First-principles data

Crystal & Symmetry & System & Functional & Remark & Result & lab value \\
\hline
ZrIrSi & Pnma & (101) surface & r²SCAN & - & workfunction 3.67 eV & - \\
Ca5Ni3 & C2/m & - & r²SCAN & - & E_f -0.01 eV atom⁻¹ & - \\
Li4Ge3 & C2/m & - & r²SCAN & - & cell volume per atom 17.4 Å³ per atom & - \\
Sr3Ga4O9 & P-1, #2 & - & G0W0 with the Bethe-Salpeter equation (from r2SCAN) & - & computed G0W0+BSE optical gap 5.01 eV; G0W0-BSE energy of the first direct exciton 5.07 eV; computed exciton binding energy included in the optical gap 0.52 eV & - \\
Li2AgF4(001) surface & C2/c, #15 & - & r²SCAN & - & valence band maximum below the vacuum level 7.36 eV & - \\
TiP2 & Pnma, #62 & - & r²SCAN & - & density ρ 4.28 g cm⁻³; cohesive energy (E_coh) 4.70 eV atom⁻¹; density of states at the Fermi level 0.20 per eV per atom & TiP2 (phase not stated): density 4.272 g/cm³ (X-ray) \\
antifluorite Na2O(110) surface & - & - & r²SCAN & - & surface energy γ 0.60 J/m² & - \\
MnPt2Se6 & P-31m, #162 & - & r²SCAN & - & E_f -0.51 eV atom⁻¹ & - \\
Co8N & Fm-3m, #225 & double counting: fixed, bands: pbesol, kelvin: 600 & PBEsol+DMFT at 600 K with a fixed double counting & - & magnetic-ion character at the poorer band edge in DMFT, set to 0 if gapless or if a wide band determines the gap 0.00 % & - \\
Rh2MnPb & Fm-3m, #225 & - & the RPA on a reaction (on r2SCAN's orbitals) & - & random-phase approximation (RPA) energy change ΔE on releasing solid manganese 0.98 eV per Mn atom & - \\
Ba2MnO4 & Pnma, #62 & - & r²SCAN & - & maximum on-site magnetic moment 2.17 Bohr magnetons; volume magnetization μ0M 0.00 T; magnetic energy difference ΔE = E_other − EFM (lowest-energy other order) -8 meV per magnetic atom & - \\
TiV2O4 & Fd-3m, #227 & - & PBEsol+DMFT at 600 K, paramagnetic & - & largest instantaneous local magnetic moment along one axis from DMFT 2.97 Bohr magnetons; maximum persistent local magnetic moment along one axis in the paramagnetic state (DMFT) 2.88 Bohr magnetons & - \\
dhcp La & P6_3/mmc, #194 & - & r²SCAN & - & magnetic moment 0.00 μ_B/atom & - \\
SrP(11-21) surface & P-62m, #189 & - & r2SCAN+rVV10 & may be polar & surface energy γ 0.97 J/m² & - \\
Ag3AsO4 & P-3m1, #164 & permittivity: HSE06 & an optimally tuned hybrid (PBE-based, from HSE06's permittivity) & - & tuned fraction of short-range exact exchange 36.6 %; spread of the Wannier function used for tuning 1.15 Å² & - \\
AlSbO3 & R-3 & - & r²SCAN & - & density ρ 4.42 g cm⁻³; energy relative to the most stable decomposition products -9 meV atom⁻¹; cohesive energy (E_coh) 5.31 eV atom⁻¹ & - \\